| compound | case | theory | remark | log10 of the net rate per site in s⁻¹ at 150 °C, ignoring competing reactions | log10 of the net rate per site in s⁻¹ at 250 °C, ignoring competing reactions | log10 of the net rate per site in s⁻¹ at 350 °C, ignoring competing reactions |
|---|---|---|---|---|---|---|
| amorphous HfO2 with 6.7 OH per nm² | reaction Hf(NMe2)4 → HfC8H24N4(H)* (in which the surface's O-H bond parts, with what it took from the surface in brackets; Hf(NMe2)4 = tetrakis(dimethylamido)hafnium) at a full inhibitor layer of benzotriazole (bound by benzotriazole + OH* → C6H4N3* + H2O; 4.2 per nm²), 1.19 nm² cell, gas at 10 Pa | transition-state theory on rev-vdW-DF2//r2SCAN+rVV10 | not checked against measurements; a product has no bond to the surface, and might desorb; includes a rearrangement of the surface; one patch of a glass that a learned potential made; other bonds change too; the inhibitors move aside, over an unknown barrier; with estimated vibrations | -27.9 | -23.6 | -20.7 |